DFT results

Sr(0001) [P6_3/mmc]/KCl(100) [Fm-3m] by r2SCAN+rVV10 (remark: this method failed a lab check: work of separation) -> work of separation W_sep 0.179 J/m2
Ti5Ge3/InAs(110) Schottky junction by r²SCAN -> specific interfacial energy 0.521 J/m2
GaN(110) [F-43m]/SiC(110) [F-43m] by r2SCAN+rVV10 -> work of separation W_sep 6.00 J/m2, minimum distance across the interface d_min 1.79 Å, potential step due to the interface dipole -0.968 eV
GaAs1−xSbx (x = 0.125)/AlP (substrate: GaAs(001)) by HSE06 + SOC -> conduction-band edge of AlP above that of GaAs0.875Sb0.125 -0.301 eV, valence-band edge of GaAs0.875Sb0.125 above that of AlP 1.13 eV, computed bandgap of GaAs0.875Sb0.125 1.06 eV, computed bandgap of AlP 1.89 eV
TiO2(112) [I4_1/amd]/Y3TaO7(010) [C222_1], lattice match 2 by r2SCAN+rVV10 -> work of separation W_sep 1.45 J/m2, minimum distance across the interface d_min 1.80 Å, potential step due to the interface dipole 0.683 eV
InGaSb2(100) [P-4m2] [zincblende (110)] on top of SiC2N4(100) [Pn-3m] by r2SCAN+rVV10 with HSE06 band edges -> valence-band edge of InGaSb2 above that of SiC2N4 2.16 eV, conduction-band edge of InGaSb2 above that of SiC2N4 -3.29 eV
KxNa1−xNbO3 (x = 0.5)/KTaxNb1−xO3 (x = 0.25) (substrate: K0.5Na0.5NbO3(001)) by a dielectric-dependent hybrid + SOC (remark: this method failed a lab check: barrier for electrons) -> conduction-band edge of KTa0.25Nb0.75O3 above that of K0.5Na0.5NbO3 -0.0286 eV
Fm-3m BaF2(110) on Pm-3m LaAlO3(110), fit 2 by r2SCAN+rVV10 with HSE06 band edges -> valence-band edge of BaF2 above that of LaAlO3 -2.75 eV, conduction-band edge of BaF2 above that of LaAlO3 1.21 eV
TiIr3(110) [Pm-3m]/SnO2(100) [P4_2/mnm], lattice match 2 by r2SCAN+rVV10 -> minimum distance across the interface d_min 1.92 Å, potential step due to the interface dipole -1.77 eV
RuO2(110) [P4_2/mnm]/Sm(0001) [P6_3/mmc] by r2SCAN+rVV10 -> work of separation W_sep 5.24 J/m2, minimum distance across the interface d_min 2.17 Å, contact potential difference V_CPD 2.12 eV
PtSeS/PtS2 van der Waals heterostructure by r2SCAN+rVV10 with HSE06 band edges -> conduction-band edge of PtSeS above that of PtS2 -0.326 eV
Ti(10-10) [P6_3/mmc]/MgWO4(010) [P2/c] Schottky contact by r2SCAN+rVV10 with HSE06 band edges (remark: this method failed a lab check: a barrier's change between two metals on one substrate) -> Schottky barrier Φn 0.355 eV, Schottky barrier Φp 4.46 eV